DFT results

crystal & space group & case & functional & remark & result \\
\hline
(1 0 0)-oriented NiCu2 surface & Immm, no. 71 & film 5.0 angstroms in thickness & PBEsol & - & γ_surf 2.23 J m⁻² \\
HfTiN2 & Pmmn, no. 59 & - & MACE-MPA-0 (machine-learned potential) & - & average volume per atom 10.7 Å³ per atom \\
tetra-auricupride (AuCu) & - & (1 1 0) surface, film 8.1 angstroms in thickness & LDA & - & computed VBM–CBM gap 0.00 eV \\
(11-20)-oriented wurtzite SiGe surface & P63mc, no. 186 & H-terminated 7.9 Å slab & PBEsol & doubtful: it includes the strain energy of another functional's geometry & surface formation energy with respect to the bulk and H2 molecules 0.261 J m⁻² \\
YScGaN3 & P3m1, no. 156 & Pb incorporated on the Ga sublattice, 1 out of 4 & LDA & doubtful: it includes the strain energy of another functional's geometry & ΔE_sub 2.90 eV \\
(0 1 0)-oriented TiWAsP surface & Imm2, no. 44 & film 9.9 angstroms in thickness & PBEsol & - & DOS near EF (about ±0.2 eV) 0.507 states/eV per atom \\
6R-CaSi2 & R-3m & As substituting for Si (site 1 of 2), 1 in 16 & PBEsol & - & a 3.866 Å; unit-cell parameter c 29.82 Å; average nearest-neighbor distance at the 3-coordinate dopant site 2.443 Å; lattice volume change on a per-atom basis 0.608 % \\
(11-20)-oriented AlBN2 surface & P3m1, no. 156 & film 4.3 angstroms in thickness & r2SCAN+rVV10 & - & ionization potential 5.15 eV \\
Si6GeC3Sn2 & P1, no. 1 & - & PBEsol & - & formation enthalpy 0.37 eV/atom \\
Sn4P4IBr3 & P1 & - & PBEsol & - & average nearest-neighbor distance for bromine atoms 2.788 Å \\
MgSiN2 (magnesium silicon nitride) & R3m, no. 160 & - & PBE & - & a 3.098 Å; unit-cell parameter c 15.98 Å \\
cristobalite-type BPO4 & I-4 & neutral O interstitial, 48-atom cell, from the pure elements & r2SCAN & - & energy of formation 2.87 eV \\